diffusion Monte Carlo on cohesion (with LDA's fixed nodes, against r²SCAN) gives Ca2ZrF8 in I-42m a DMC correction to the cohesive energy of -0.03 eV per atom.